BaSrAsI in R3m by HISS (remark: without LO-TO splitting) → top optical phonon 150 cm-1
BaF6VZn in P312, #149 by r²SCAN (remark: without LO-TO splitting) → top optical phonon 436 cm-1
R-Nb2O5 in C2/m, -3% uniaxial strain along [001] by PET-OMat-S (machine-learned potential) (remark: without LO-TO splitting) → top optical phonon 782 cm-1; vs observed: unstrained Nb2O5 (N, C2/m): highest zone-centre phonon 995 cm⁻¹ (298 K)
SiZr in Fm-3m, #225 by r²SCAN (remark: without LO-TO splitting) → top optical phonon 350 cm-1
NiZr3 in P4/mmm, #123 by rev-vdW-DF2 (remark: without LO-TO splitting) → top optical phonon 211 cm-1
BaBr6Ni in R-3m, #166 by PBEsol (remark: without LO-TO splitting) → top optical phonon 257 cm-1
MgTe in R3m, at 1 GPa by r²SCAN (remark: without LO-TO splitting) → top optical phonon 280 cm-1
BrClH2K4 in P2/m, #10 by HSE06 (remark: without LO-TO splitting) → top optical phonon 606 cm-1